First-principles data

low-density a-InGaZnO₄ (ρ = 5.24 g/cm³), Ga atom (bonded to 4 O; 3.75 Å from the defect) at interstitial H (charge +1; as a hydroxyl; nearest metals In at 2.6 Å, In at 2.7 Å, Ga at 3.0 Å, Ga at 3.1 Å and Zn at 3.1 Å); r2SCAN meta-GGA (remark: such values missed their lab check; a learned potential made the glass); quadrupole coupling C_Q of ⁷¹Ga: 18.7 MHz; field-gradient asymmetry η: 0.42
amorphous Ga2O3, Ga atom (neighbours O at 1.92, 1.94, 1.98 and 2.02 Å; H at 1.58 Å; nearest metal Ga at 3.00 Å; 1.58 Å from the defect) at interstitial H (charge -1; as H on metal; nearest metals Ga at 1.6 Å, Ga at 2.5 Å, Ga at 2.6 Å, Ga at 2.8 Å and Ga at 3.7 Å); r2SCAN meta-GGA (remark: such values missed their lab check; a learned potential made the glass; usually not the lowest form at this charge; includes a lasting rearrangement of the glass); quadrupole coupling C_Q of ⁷¹Ga: -34.3 MHz; field-gradient asymmetry η: 0.58